First-principles data

According to HSE06, Ba$_\text{Hf}$–V$_\text{O}$ in monoclinic hafnium oxide [P2$_1$/c] (remark: the host may rearrange around Ba_Hf(0)) has a binding energy (energy cost of separating the pair) for neutral pair from neutral constituents of 7.45 eV.